Calculated properties

When cleavage of the CF₂BrCFBr–F bond in gas-phase CF₂BrCF₂Br (parent molecule: 1,2-dibromotetrafluoroethane) is calculated with r2SCAN-D4//ωB97X-D3(BJ) (remark: not checked against measurements), the bond dissociation energy at 0 K is 4.73 eV. We ran CCSD(T)//PBE0-D3(BJ) on the gas-phase reaction BiH2Me → BiH2 + Me (remark: not checked against measurements) and found that its bond dissociation enthalpy at 298 K is 203.8 kJ/mol. We ran GGA-PBEsol on Si randomly substituted for Mo in Mo₂N (dimolybdenum nitride) (I4₁/amd, No. 141) (concentration 9% on the molybdenum sublattice, 6.2 per 100 sites overall) (remark: the perfect host distorts too; even the perfect host changes shape in PBEsol, so it may not keep this structure; a cell changed shape, which a film might not allow) and found that its shortest distance from Si to the nearest Si is 2.66 Å, its shortest distance from Si to the nearest N is 1.78 Å, its shortest distance from Si to the nearest Mo is 2.47 Å, its shortest distance from N to the nearest N is 2.53 Å, its shortest distance from N to the nearest Mo is 2.00 Å and its shortest distance from Mo to the nearest Mo is 2.60 Å. We ran HSE on an aluminum–oxygen divacancy (V_Al–V_O) in theta-aluminum oxide (charge +1, spin 1, on the Al site with 4 O at a mean 1.77 Å and the O site with 3 Al at a mean 1.83 Å, about C1 symmetry, nucleus: O with 4 Al at 1.80 to 2.03 Å, 2.63 Å from the atom with the most spin) and found that its net p spin on the atom (in its PAW sphere) is 0.025 electrons.